Simulation summary

Within MACE-MPA-0 (machine-learned potential), a neutral S self-interstitial (Sᵢ) in WTaS₂Se₂ in P3m1 (24-atom supercell, referenced to the pure elements) (remark: doubtful: it includes the strain energy of another functional's geometry) is found to have a formation energy of 2.29 eV. Within GGA-PBE, a neutral missing Si atom (VSi) (next to 1 Mo, 5 Si, 2 Ta and 2 W) in MoW₂TaSi₈ in P2/m (24-atom supercell, referenced to the pure elements) is found to have a formation energy of 2.81 eV.